{"formula": "YInOSe2", "sg": "P4/nmm", "xc": "r2SCAN+D3(BJ)-ATM", "remark": "doubtful", "orientationally averaged effective hole mass (harmonic average) [m_0]": 0.564}
{"formula": "VPtO4", "sg": "I41md", "xc": "PBEsol", "remark": "not the ground state", "Hill shear modulus [GPa]": 93.39, "Hill-averaged Young's modulus [GPa]": 249.6, "max. atomic spin moment m_s [μB]": 0.726, "Poisson's ratio (Voigt–Reuss–Hill average)": 0.336, "longitudinal wave velocity of the polycrystalline aggregate [km s⁻¹]": 6.731, "transverse elastic wave velocity in the polycrystal [km s⁻¹]": 3.344}
{"formula": "Sr4SbBiO", "sg": "I4mm", "xc": "PBEsol", "remark": "doubtful", "direction-averaged optical dielectric constant": 9.286, "zero-frequency electronic refractive index (directional average)": 3.047}
{"formula": "Hf4AgGa", "sg": "I422", "xc": "r2SCAN", "300 K lattice-scattering resistivity in the basal plane [μΩ cm]": 198.4, "c-axis ρ_e-ph at 300 K [μΩ cm]": 67.12, "λ_e-ph": 0.823, "mean free path of electrons at 300 K [nm]": 1.736}